First-principles data

| compound | space group | system | functional | remark | result |
|---|---|---|---|---|---|
| CrB-type NiB | - | biaxial ε_∥ = +2%, (001) plane | LDA (VWN) | - | N(E) within ~0.2 eV of E_F 0.296 states/eV per atom; ⟨v_F⟩ 4.405 10⁵ m/s |
| InTi2C | P63/mmc | - | PBEsol | - | N(E) within ~0.2 eV of E_F 0.306 states/eV per atom |
| Nb3Sb | Pm-3n | -1.2% uniaxial strain along [001] | PBEsol | doubtful | N(E) within ~0.2 eV of E_F 0.479 states/eV per atom |
| IrCdSi3 | I4mm | - | PBEsol | - | N(E) within ~0.2 eV of E_F 0.381 states/eV per atom; Drude plasma energy ħω_p averaged over directions 5.419 eV; in-plane Drude plasma frequency 5.903 eV; Drude plasma energy ħω_p along the c axis 4.290 eV; directionally averaged resistivity–mean free path product 12.04 10⁻¹⁶ Ω m²; ρλ perpendicular to the c-axis 10.49 10⁻¹⁶ Ω m² |
| AgSn | P-3m1 | - | BLYP | - | N(E) within ~0.2 eV of E_F 0.429 states/eV per atom |
| Cd2SrSi2 | I4/mmm | in the unit cell of SrCd2Ge2 | r²SCAN | - | N(E) within ~0.2 eV of E_F 0.400 states/eV per atom |
| W2Nb | I4/mmm | - | LDA | - | N(E) within ~0.2 eV of E_F 0.388 states/eV per atom; ⟨v_F⟩ 8.483 10⁵ m/s; shear modulus (VRH average) 125.9 GPa; Young's modulus (Voigt–Reuss–Hill average) 329.2 GPa; c11 492.1 GPa; c12 184.7 GPa |
| B2 CoAl | Pm-3m | - | optB88-vdW | - | N(E) within ~0.2 eV of E_F 0.446 states/eV per atom; ⟨v_F⟩ 2.961 10⁵ m/s; Drude plasma energy ħω_p averaged over directions 4.022 eV; directionally averaged resistivity–mean free path product 16.84 10⁻¹⁶ Ω m² |
| ZrW2 | Fd-3m | - | PBE | - | N(E) within ~0.2 eV of E_F 0.443 states/eV per atom |
| IrRu | P-3m1 | - | PBE | - | N(E) within ~0.2 eV of E_F 0.865 states/eV per atom; ⟨v_F⟩ 5.304 10⁵ m/s; Drude plasma energy ħω_p averaged over directions 8.003 eV; in-plane Drude plasma frequency 8.419 eV; Drude plasma energy ħω_p along the c axis 7.100 eV; directionally averaged resistivity–mean free path product 5.125 10⁻¹⁶ Ω m² |
| silver subfluoride (Ag2F) | - | uniaxial [1-100] strain of +2% | PBE | - | N(E) within ~0.2 eV of E_F 0.122 states/eV per atom |
| SnIr | P63/mmc | in the unit cell of AuSn | PBEsol | - | N(E) within ~0.2 eV of E_F 0.886 states/eV per atom; ⟨v_F⟩ 3.837 10⁵ m/s; highest spin magnetic moment among all atomic sites 0.030 μB; Drude plasma energy ħω_p averaged over directions 4.841 eV; in-plane Drude plasma frequency 5.321 eV; Drude plasma energy ħω_p along the c axis 3.697 eV |